Calculated properties

Within PET-OMAD-S (machine-learned potential), TiTaC (Imma) is found to have a shear modulus (Hill average) of 55.50 GPa and a Young's modulus (Hill average) of 150.9 GPa.